Calculated properties

formula & space group & case & method & result \\
\hline
Y2Pt & Pnma & Au_Pt defect, 1/8 substitution & r2SCAN+SOC & electronic density of states near the Fermi level (within about 0.4 eV) 0.880 states/eV per atom \\
ordered Sn0.5Ge0.5S0.75Se1.25 & P3m1 & neutral S_Sn defect (next to 3 S and 3 Se), pure-element reservoirs, 36-atom supercell & optB88-vdW & defect formation energy 2.04 eV \\
RhSn2 & Fm-3m & Bi_Sn defect, 1/16 substitution & OFR2 & electronic density of states near the Fermi level (within about 0.4 eV) 0.383 states/eV per atom \\
PdAsO4 & I4_1md & (110) slab, 6.9 Å slab & PBEsol+DMFT & maximum long-time d-shell magnetic moment in the paramagnetic phase 0.637 μ_B; max. instantaneous d moment 1.211 μ_B; mass enhancement m*/m 3.081 \\